First-principles data

Crystal	Space group	Method	ΔE_f [eV atom⁻¹]
Tl2NiTiO6	C2/m	r2SCAN+U	-1.62
Ag₅Zn₂F₁₂	C2/m	r2SCAN	-1.66
Y₄Ni₂Zn₅	P2/m	r2SCAN	-0.34
Cr3TeI6Br	P3m1	r2SCAN+U+rVV10	-0.57
CaLa₃S₄	Cmmm	r2SCAN	-2.41
Ca₂Pt₃AlGe₄	P4̄m2	r2SCAN	-0.77
FrNi(SeO₄)₂	P1̄	r2SCAN+U	-1.02
NaLi₂UCl₆	R3	r2SCAN+U	-2.12
Ba₂HCl₃	Ibam	r2SCAN+rVV10	-2.42
Ta₇Nb₂Pd	P1̄	r2SCAN	-0.04
MgPdPtZn	F-43m	r2SCAN	-0.72
Zr3IrPd	Cmcm	r2SCAN	-0.66
Zr₄Ru₃Zn	Pmmm	r2SCAN	-0.60
LaNi₃Cu₉	C2/m	r2SCAN	-0.07
Fr₂AgAmCl₆	Fm3̄m	r2SCAN+rVV10	-2.06
MgPd₃Al₃	R3̄m	r2SCAN	-0.71
LaGeS3	P21/c	r2SCAN	-1.46
NiPd₂Sn₈	P1̄	r2SCAN	-0.11
YPdAl	P2₁/m	r2SCAN	-0.90
CaLa2Ni6	P6/mmm	r2SCAN	-0.19
Na₂Li₃AuO₄	C2/m	r2SCAN	-1.49
Ba₂Sr	I4/mmm	r2SCAN	-0.02
K₂Hg₃Sn₂S₈	Aea2	r2SCAN+rVV10	-0.66
Mg₃Ni₇B₂	R3̄m	r2SCAN	-0.30
La₃Cu₂Sn₇	Cmmm	r2SCAN	-0.56
Ti3VIn2	Cmmm	r2SCAN	-0.17
ZrTi2Zn3	P4/mmm	r2SCAN	-0.26
MgPd₅Zn₄	P4/mmm	r2SCAN	-0.62
SnGe₄Te₅	Immm	r2SCAN+rVV10	-0.06
Ca₃PdAl₃Si₂	P6̄2m	r2SCAN	-0.62
TiPd2Pt5	Pbam	r2SCAN	-0.48
Zr₂Ti₅Ni₂Al	P4/mbm	r2SCAN	-0.23